PuAgF6 (space group R-3, rhombohedral) by r2SCAN -> ab-plane hole mass 20 m0, hole effective mass along the c axis 6.9 m0
C12H12N2O3 (space group P-1) by r2SCAN+rVV10 -> ΔEf -0.14 eV/atom
Gd2LiCsO4 (space group Cmcm, orthorhombic) by r2SCAN -> V/N 15.8 Å3/atom
Y3C5 (space group P4/mmm) by r2SCAN -> V/N 15.0 Å3/atom